Simulation summary

wurtzite AlN alloyed with B and Gd at 12.5% and 12.5% of the cation sites, respectively, relaxed lattice parameters and positions (zero stress), one Al<sub>36</sub>B<sub>6</sub>Gd<sub>6</sub>N<sub>48</sub> SQS, no configurational averaging by r2SCAN+rVV10 (remark: this method missed its lab check) → optical permittivity perpendicular to c 4.83, optical permittivity along c 4.91
wurtzite ZnO with Ca on 33.3% of the cation sites, stress-free, one quasi-random Zn32Ca16O48 cell by r²SCAN (remark: the same calculation in r2SCAN+rVV10 missed its lab check) → optical permittivity perpendicular to c 3.80, optical permittivity along c 3.79